DFT results

| crystal | symmetry | method | remark | heat of formation [eV atom⁻¹] |
|---|---|---|---|---|
| Al6N5As | P31m | SevenNet-0+D3(BJ) (machine-learned potential) | - | -1.14 |
| MgYSiGe2 | P3m1, trigonal | LDA | - | -0.29 |
| NbMnFe | Imma, orthorhombic | MACE-MPA-0 (machine-learned potential) | - | -0.17 |
| Cs2SCl6 | Fm-3m, cubic | WC | - | -1.13 |
| Ba6ZrSe6S2 | I4/mmm, tetragonal | revTPSS | doubtful: it includes the strain energy of another functional's geometry | -2.03 |
| ZrWSi | Ima2, orthorhombic | PET-MAD-S 1.6 (machine-learned potential) | - | -0.42 |
| ScZrF6 | Fm-3m, cubic | SevenNet-0 (machine-learned potential) | - | -3.59 |
| TiCu2Al | P2/m | HSE | doubtful: it includes the strain energy of another functional's geometry | -0.02 |
| CsHgF | P4/nmm, tetragonal | GGA-PBEsol | - | -1.69 |
| MgCdHgMnO4 | Cm, monoclinic | r²SCAN | not the ground state | -1.53 |
| ordered ZnSe0.75Te0.25 | Cm, monoclinic | GGA-PBEsol | - | -0.58 |
| KAsTe2 | R3m, rhombohedral | GGA-PBEsol | - | -0.40 |